HfO₂ (hafnium oxide), Zrᵢ migration, monoclinic, 4+ charge state / RPA+ on HSE06's orbitals (remark: this method missed its lab check) / diffusion barrier along [1 0 0] 2.44 eV
Hf₂N₂S (Immm, no. 71), (101)-oriented surface, Hf-terminated, with N beneath / r2SCAN / calculated surface gap 2.48 eV